DFT results

| formula | symmetry | case | functional | remark | result |
|---|---|---|---|---|---|
| In2Ga3AlSb6 | P1 | neutral In-on-Sb antisite (site 1 of 6), 24-atom cell | GGA-PBE | - | calculated gap between filled and empty levels 0.000 eV |
| InGaAlAs3 | P3m1 | - | PBE+D3(BJ) | - | calculated gap between filled and empty levels 0.169 eV |
| trigonal Te | P3221 | As substituting for Te, under +1% of biaxial strain in the (0001) plane, 1 in 27 | optB88-vdW | - | calculated gap between filled and empty levels 0.000 eV |
| ordered AlTe0.5Se0.125S0.375 | - | Vac_Al (q = 0) defect (site 3 of 4) in a sheet, 32-atom cell | GGA-PBEsol | - | calculated gap between filled and empty levels 0.000 eV |
| kesterite Cu2ZnSnSe4 | I-4 | Sb substituting for Sn, 1 in 4 | PBE+D3(BJ) | - | calculated gap between filled and empty levels 0.000 eV |
| SbSeI | No. 62 | S_I defect, 1 in 8 | r2SCANh | - | calculated gap between filled and empty levels 0.000 eV |
| Cd4Se3Te | Pmm2 | Al substituting for Cd (next to 4 Se), 25% Al | GGA-PBEsol | - | calculated gap between filled and empty levels 0.000 eV |
| ordered InTe0.25Se0.25S0.5 | No. 156 | S_Te (q = 0) defect (site 1 of 2), 48-atom cell | PBE+D3(BJ) | - | calculated gap between filled and empty levels 0.177 eV |
| B2NP | Cm | neutral N interstitial, 36-atom cell | GGA-PBEsol | - | calculated gap between filled and empty levels 0.000 eV |
| RuCuAl | No. 216 | Sn_Al defect, 1 in 8 | GGA-PBEsol | doubtful: the moment doesn't fit the electron count, so bands are partly filled on this k-mesh | calculated gap between filled and empty levels 0.000 eV |
| SbSI | Pnma | neutral Sb-on-I antisite, 24-atom cell | HSE06@PBE | - | calculated gap between filled and empty levels 0.717 eV |
| Ba2SnO4 | No. 55 | In_Sn defect, 1 in 4 | B3LYP | - | calculated gap between filled and empty levels 0.000 eV |
| Na3PaF8 | No. 139 | O_F defect, 6.25% O | HSE06 | - | calculated gap between filled and empty levels 3.554 eV; net spin moment of the cell 1 μB; largest spin moment on one atom 0.734 μB |
| CuAu-I ordered In0.5Ga0.5As | - | Ga_As (q = 0) defect, under +1.5% of biaxial strain in the (001) plane, 32-atom cell | RPBE+D3 | - | calculated gap between filled and empty levels 0.000 eV |
| HfTiTe4 | - | sheet | HSE06 | - | calculated gap between filled and empty levels 0.053 eV |
| GeSi11 | P-4m2 | Al substituting for Si (site 3 of 6), 9.09% Al | GFN1-xTB (tight binding) | - | calculated gap between filled and empty levels 0.000 eV |
| hexagonal HgO | No. 152 | Vac_Hg (q = 0) defect, 24-atom cell | HSE06@PBE | - | calculated gap between filled and empty levels 0.834 eV |
| SrCa2MgPb2 | Pmn21 | - | r²SCAN | - | calculated gap between filled and empty levels 0.053 eV |
| SnSi5 | No. 44 | Al_Si defect (next to 4 Si), 20% Al | PW91 | - | calculated gap between filled and empty levels 0.000 eV |
| ordered Ge0.375Si0.625 | No. 6 | As_Si defect (site 1 of 5), 10% As | GGA-PBEsol | - | calculated gap between filled and empty levels 0.000 eV |
| Ga2Al3Sb5 | Cm | neutral Sb vacancy (site 4 of 5), 30-atom cell | GGA-PBEsol | - | calculated gap between filled and empty levels 0.000 eV |
| antiperovskite Ca3PbO | No. 221 | Cl_O defect, 1 in 7 | mBJ | - | calculated gap between filled and empty levels 0.000 eV |
| LiNbO2 | No. 63 | N_O defect, under -1% of biaxial strain in the (11-20) plane, 25% N | HSE06 | - | calculated gap between filled and empty levels 0.000 eV |
| Sn5SiGe6 | P3m1 | neutral Ge vacancy (site 4 of 6), 36-atom cell | HSE06 | doubtful: the moment doesn't fit the electron count, so bands are partly filled on this k-mesh | calculated gap between filled and empty levels 0.000 eV; net spin moment of the cell 0.980 μB; largest spin moment on one atom 0.108 μB |
| Si2CO6 | No. 5 | N_C defect, 1 in 4 | HSE06@PBE | - | calculated gap between filled and empty levels 2.788 eV; largest spin moment on one atom 0.186 μB |
| Ga6P5As | P3m1 | neutral As interstitial, 36-atom cell | PBE+D3(BJ) | - | calculated gap between filled and empty levels 0.000 eV |
| chalcopyrite CuInTe2 | - | Sn_In defect, 1 in 8 | GGA-PBE | - | calculated gap between filled and empty levels 0.000 eV |
| ZrSn3S3Se5 | No. 6 | - | PBE+D3(BJ) | - | calculated gap between filled and empty levels 0.000 eV |
| ordered MoSe1.5Te0.5 | No. 164 | Sb_Te defect, 1 in 6 | HSE06 | doubtful: the step to a band edge, which was taken from another method's bands, may not hold here | calculated gap between filled and empty levels 0.000 eV |
| ordered Mg0.125Zn0.875O | No. 6 | Cu_Zn defect (site 7 of 7), 14.3% Cu | GGA-PBEsol | - | calculated gap between filled and empty levels 0.000 eV |
| ordered In0.4Ga0.4Al0.2Sb | No. 8 | Sn_In defect (site 2 of 2), 1 in 6 | r2SCAN+D3(BJ) | - | calculated gap between filled and empty levels 0.000 eV |
| ordered W0.75Mo0.25S2 | No. 187 | Vac_W (q = 0) defect (site 1 of 2), 36-atom cell | rVV10 | - | calculated gap between filled and empty levels 0.130 eV |